Relaxed structures from a DFT study of the reaction O-H* + NiCp2 → O-Ni(C5H5)* + CpH (first ligand exchange) on hydroxylated monoclinic HfO2(-111), with 2.3 terminal OH and 2.3 bridging OH per nm²

They can include metastable forms and reference structures, such as a clean host or a free molecule. Learned potentials proposed many of the starting structures, and made any amorphous part.

A slab (C10H22Hf36NiO78, net moment 2 μB), relaxed in r2SCAN+rVV10 with the first 45 atoms held:
147
Lattice="11.8704 0 0 -4.9449 11.0328 0 0 0 30" pbc="T T F"
H 5.751 0.775 6.004
H 0.148 4.439 6
H 6.411 8.122 6.001
O 6.536 0.742 6.556
O 0.933 4.409 6.553
O 7.196 8.091 6.554
H 7.313 2.317 6.789
H 1.708 5.995 6.787
H -3.897 9.674 6.787
O 7.827 3.063 7.194
O 2.221 6.74 7.193
O -3.384 10.418 7.194
O 10.59 0.437 7.717
O 4.985 4.115 7.717
O -0.62 7.793 7.717
O 4.18 0.523 7.891
O -1.425 4.201 7.891
O 4.84 7.878 7.891
O 1.743 1.992 8.309
Hf 9.5 2.307 8.263
O 8.008 5.67 8.308
Hf 3.895 5.984 8.263
O 2.403 9.348 8.307
Hf -1.71 9.662 8.263
Hf 6.26 0.164 8.485
O 8.253 0.694 8.528
Hf 3.756 2.563 8.468
Hf 0.655 3.841 8.484
O 2.648 4.372 8.528
Hf -1.849 6.241 8.467
Hf 6.92 7.519 8.484
O -2.957 8.05 8.527
Hf 4.416 9.918 8.467
Hf 0.508 0.409 8.787
Hf 6.774 4.087 8.787
Hf 1.168 7.764 8.787
O 5.817 2.116 9.188
O 0.213 5.793 9.187
O 6.478 9.47 9.187
O -0.556 2.245 9.378
O 5.71 5.923 9.378
O 0.104 9.6 9.378
O 8.502 3.201 9.728
O 2.897 6.879 9.728
O -2.708 10.556 9.728
O 3.699 2.762 10.435
O -1.908 6.443 10.433
O 4.358 10.119 10.435
O 6.612 0.148 10.792
O 1.008 3.823 10.786
O 7.273 7.503 10.787
O 0.206 0.297 10.938
O 6.471 3.975 10.937
O 0.865 7.659 10.941
Hf 5.492 1.976 11.294
Hf -0.113 5.655 11.293
Hf 6.152 9.332 11.294
Hf -0.269 2.275 11.541
Hf 5.997 5.952 11.545
O 4.224 0.413 11.619
O -1.381 4.09 11.615
O 4.887 7.768 11.622
Hf 0.388 9.637 11.575
O 9.624 1.68 11.675
O 4.019 5.36 11.673
Hf 2.904 7.176 11.749
O -1.585 9.034 11.684
Hf 8.511 3.494 11.751
Hf -2.693 10.847 11.755
Hf 8.36 0.119 11.986
Hf 2.757 3.799 11.981
Hf -2.85 7.469 11.983
O 1.772 1.787 12.356
O 8.034 5.467 12.354
O 2.426 9.152 12.358
O 7.234 1.95 12.511
O 1.63 5.636 12.496
O -3.972 9.306 12.509
O 4.56 3.008 12.845
O -1.056 6.68 12.841
O 5.215 10.362 12.844
O -0.281 2.534 13.569
O 5.983 6.2 13.577
O 0.373 9.908 13.612
O 8.804 3.521 13.922
O 3.2 7.197 13.918
O -2.397 10.868 13.942
O 2.42 3.679 14.063
O -3.187 7.325 14.077
O 3.093 11.017 14.084
Hf 1.465 1.677 14.498
Hf 7.736 5.355 14.513
Hf 2.123 9.036 14.507
O -0.007 5.064 14.741
O 6.262 8.742 14.741
O 5.607 1.394 14.811
Hf 7.597 1.923 14.81
Hf 4.499 3.227 14.802
Hf 1.984 5.604 14.797
Hf -1.111 6.884 14.802
Hf -3.61 9.272 14.794
Hf 5.16 10.559 14.805
O 0.248 0.084 15.017
Hf -1.258 3.466 15.03
O 6.518 3.769 15.017
Hf 5.006 7.144 15.033
O 0.903 7.443 15.004
Hf -0.614 10.848 15.128
O 9.682 1.565 15.404
O 4.055 5.249 15.419
O -1.546 8.885 15.397
O 3.257 1.709 15.488
O -2.342 5.338 15.577
O 3.93 9.015 15.568
O 0.418 2.714 16.095
O 6.679 6.385 16.1
O 1.136 10.043 16.102
H 0.943 3.472 16.474
H 7.198 7.142 16.487
H 1.666 10.776 16.5
O 1.707 4.994 16.732
O 7.974 8.647 16.73
O 7.401 1.33 16.759
H 8.255 1.277 17.199
H 2.527 4.932 17.23
H -3.075 8.536 17.218
H -0.913 9.853 17.695
C -1.234 10.876 17.848
H -3.474 10.718 17.904
C 2.359 0.287 18.036
H 5.656 0.946 18.113
C 4.577 0.943 18.154
C 2.399 1.642 18.431
C 3.763 2.048 18.502
H 1.539 2.264 18.625
H 4.122 3.028 18.783
Ni 3.412 0.468 19.924
H -0.648 8.963 20.95
H -3.247 9.594 21.252
C -1.036 9.915 21.281
C -2.41 10.248 21.442
C 4.681 0.031 21.607
H 5.757 0.105 21.564
C 2.459 0.57 21.864
H 1.554 1.126 22.05
C 3.785 1.074 21.966
H 4.061 2.079 22.244

A slab (C5H16Hf36NiO78), relaxed in r2SCAN+rVV10 with the first 45 atoms held:
136
Lattice="11.8704 0 0 -4.9449 11.0328 0 0 0 30" pbc="T T F"
H 5.751 0.775 6.004
H 0.148 4.439 6
H 6.411 8.122 6.001
O 6.536 0.742 6.556
O 0.933 4.409 6.553
O 7.196 8.091 6.554
H 7.313 2.317 6.789
H 1.708 5.995 6.787
H -3.897 9.674 6.787
O 7.827 3.063 7.194
O 2.221 6.74 7.193
O -3.384 10.418 7.194
O 10.59 0.437 7.717
O 4.985 4.115 7.717
O -0.62 7.793 7.717
O 4.18 0.523 7.891
O -1.425 4.201 7.891
O 4.84 7.878 7.891
O 1.743 1.992 8.309
Hf 9.5 2.307 8.263
O 8.008 5.67 8.308
Hf 3.895 5.984 8.263
O 2.403 9.348 8.307
Hf -1.71 9.662 8.263
Hf 6.26 0.164 8.485
O 8.253 0.694 8.528
Hf 3.756 2.563 8.468
Hf 0.655 3.841 8.484
O 2.648 4.372 8.528
Hf -1.849 6.241 8.467
Hf 6.92 7.519 8.484
O -2.957 8.05 8.527
Hf 4.416 9.918 8.467
Hf 0.508 0.409 8.787
Hf 6.774 4.087 8.787
Hf 1.168 7.764 8.787
O 5.817 2.115 9.188
O 0.213 5.793 9.187
O 6.478 9.47 9.187
O -0.555 2.245 9.378
O 5.71 5.923 9.378
O 0.105 9.6 9.378
O 8.502 3.201 9.729
O 2.897 6.879 9.728
O -2.708 10.556 9.728
O 3.707 2.782 10.426
O -1.91 6.453 10.434
O 4.372 10.135 10.443
O 6.623 0.14 10.8
O 1.006 3.839 10.773
O 7.286 7.526 10.806
O 0.2 0.29 10.948
O 6.47 3.978 10.94
O 0.863 7.664 10.947
Hf 5.499 1.973 11.287
Hf -0.113 5.656 11.281
Hf 6.155 9.336 11.298
Hf -0.271 2.283 11.536
O 4.222 0.414 11.559
O -1.388 4.084 11.59
Hf 5.999 5.965 11.552
O 4.881 7.771 11.568
Hf 0.377 9.641 11.599
O 9.632 1.659 11.711
O 4.034 5.37 11.705
O -1.599 9.035 11.695
Hf -2.689 10.869 11.736
Hf 8.51 3.483 11.756
Hf 2.906 7.188 11.759
Hf 8.353 0.103 12.005
Hf 2.759 3.812 11.96
Hf -2.85 7.466 12.01
O 1.767 1.823 12.311
O 8.033 5.457 12.351
O 2.418 9.154 12.378
O 7.227 1.943 12.513
O 1.632 5.643 12.494
O -3.97 9.323 12.579
O 4.548 2.984 12.828
O -1.073 6.642 12.835
O 5.194 10.258 12.894
O -0.266 2.579 13.558
O 6.03 6.338 13.576
O 0.369 9.939 13.626
O -2.334 10.958 13.841
O 8.805 3.504 13.925
O 3.224 7.217 13.928
O 2.439 3.689 14.046
O -3.217 7.317 14.111
O 3.088 11.027 14.105
Hf 1.497 1.726 14.459
Hf 7.753 5.36 14.504
Hf 2.095 9.055 14.523
Hf -3.517 9.383 14.746
O 0.242 0.152 14.828
O 5.567 1.387 14.835
Hf 7.561 1.915 14.821
Hf 4.502 3.222 14.78
O 0.026 5.034 14.757
Hf 2.008 5.619 14.788
Hf -1.1 6.831 14.788
Hf 5.176 10.582 14.839
Hf -1.254 3.451 15.038
O 6.504 3.776 14.974
O 0.917 7.431 15.004
Hf 5.032 7.173 15.09
O -1.5 8.792 15.176
O 6.405 8.813 15.157
Hf -0.712 10.825 15.195
O 9.677 1.552 15.437
O 4.078 5.263 15.402
O 3.247 1.77 15.578
O -2.331 5.294 15.579
O 3.933 9.029 15.557
O 0.433 2.683 16.103
O 6.701 6.284 16.091
O 1.053 10.051 16.155
O -2.597 10.421 16.45
H 0.952 3.437 16.485
H 1.567 10.794 16.552
O 1.746 5.009 16.732
H 1.911 0.151 16.844
O 7.339 1.402 16.786
H 8.184 1.33 17.238
H 2.586 4.928 17.191
Ni 6.015 6.38 17.682
H 4.499 4.224 18.182
C 4.985 5.037 18.705
H 3.451 6.685 18.658
C 4.43 6.333 18.946
H 6.927 4.071 19.323
C 6.291 4.942 19.342
C 5.473 7.083 19.526
C 6.593 6.197 19.824
H 5.441 8.138 19.753
H 7.529 6.512 20.259

A slab (C5H16Hf36NiO78, net moment 2 μB), relaxed in r2SCAN+rVV10 with the first 45 atoms held:
136
Lattice="11.8704 0 0 -4.9449 11.0328 0 0 0 30" pbc="T T F"
H 5.751 0.775 6.004
H 0.148 4.439 6
H 6.411 8.122 6.001
O 6.536 0.742 6.556
O 0.933 4.409 6.553
O 7.196 8.091 6.554
H 7.313 2.317 6.789
H 1.708 5.995 6.787
H -3.897 9.674 6.787
O 7.827 3.063 7.194
O 2.221 6.74 7.193
O -3.384 10.418 7.194
O 10.59 0.437 7.717
O 4.985 4.115 7.717
O -0.62 7.793 7.717
O 4.18 0.523 7.891
O -1.425 4.201 7.891
O 4.84 7.878 7.891
O 1.743 1.992 8.309
Hf 9.5 2.307 8.263
O 8.008 5.67 8.308
Hf 3.895 5.984 8.263
O 2.403 9.348 8.307
Hf -1.71 9.662 8.263
Hf 6.26 0.164 8.485
O 8.253 0.694 8.528
Hf 3.756 2.563 8.468
Hf 0.655 3.841 8.484
O 2.648 4.372 8.528
Hf -1.849 6.241 8.467
Hf 6.92 7.519 8.484
O -2.957 8.05 8.527
Hf 4.416 9.918 8.467
Hf 0.508 0.409 8.787
Hf 6.774 4.087 8.787
Hf 1.168 7.764 8.787
O 5.817 2.115 9.188
O 0.213 5.793 9.187
O 6.478 9.47 9.187
O -0.555 2.245 9.378
O 5.71 5.923 9.378
O 0.105 9.6 9.378
O 8.502 3.201 9.729
O 2.897 6.879 9.728
O -2.708 10.556 9.728
O 3.707 2.782 10.428
O -1.91 6.452 10.433
O 4.374 10.141 10.441
O 6.624 0.14 10.801
O 1.006 3.837 10.775
O 7.288 7.527 10.796
O 0.2 0.293 10.948
O 6.471 3.976 10.94
O 0.864 7.661 10.948
Hf 5.499 1.97 11.288
Hf -0.111 5.655 11.282
Hf 6.155 9.335 11.295
Hf -0.274 2.286 11.534
Hf 6.005 5.965 11.536
O 4.222 0.412 11.558
O -1.393 4.088 11.598
O 4.879 7.773 11.556
Hf 0.378 9.637 11.599
O 9.626 1.667 11.719
O 4.04 5.365 11.706
O -1.599 9.034 11.694
Hf -2.689 10.867 11.736
Hf 8.503 3.495 11.768
Hf 2.91 7.182 11.762
Hf 8.355 0.105 12
Hf 2.763 3.81 11.965
Hf -2.853 7.461 12.007
O 1.765 1.825 12.318
O 8.026 5.466 12.356
O 2.426 9.147 12.379
O 7.22 1.946 12.525
O 1.635 5.635 12.492
O -3.971 9.32 12.572
O 4.556 2.975 12.838
O -1.076 6.642 12.831
O 5.196 10.263 12.888
O 6.033 6.371 13.543
O -0.274 2.585 13.555
O 0.377 9.936 13.621
O -2.337 10.951 13.837
O 3.232 7.193 13.94
O 8.753 3.516 13.952
O 2.455 3.692 14.063
O -3.217 7.325 14.115
O 3.091 11.028 14.095
Hf 1.478 1.724 14.458
Hf 2.105 9.047 14.523
Hf 7.729 5.423 14.558
O 0.033 5.035 14.739
Hf -3.507 9.389 14.745
O 0.244 0.16 14.835
O 5.567 1.375 14.847
Hf 7.569 1.901 14.822
Hf 4.47 3.159 14.8
Hf 2.007 5.62 14.803
Hf -1.093 6.831 14.785
Hf 5.173 10.595 14.832
Hf -1.267 3.465 15.03
O 0.92 7.428 14.994
O 6.479 3.777 15.126
Hf 5.096 7.216 15.065
O 6.41 8.839 15.123
O -1.488 8.791 15.158
Hf -0.71 10.797 15.198
O 9.684 1.567 15.417
O 4.143 5.248 15.437
O 3.224 1.732 15.58
O -2.324 5.31 15.581
O 3.944 9.043 15.551
O 0.419 2.699 16.097
O 6.602 6.271 16.059
O 1.051 10.026 16.145
O -2.59 10.394 16.449
H 0.937 3.445 16.489
H 1.59 10.757 16.542
O 7.401 1.239 16.746
O 1.748 5.037 16.728
H 1.922 0.116 16.863
Ni 5.608 4.775 16.882
H 8.24 1.17 17.21
H 2.554 5.014 17.25
H 5.745 2.115 17.979
H 3.378 3.37 18.21
C 5.586 3.135 18.291
C 4.346 3.813 18.398
C 6.62 4.048 18.649
H 7.678 3.834 18.661
C 4.611 5.152 18.817
C 6.012 5.283 18.988
H 3.876 5.925 18.995
H 6.531 6.191 19.253
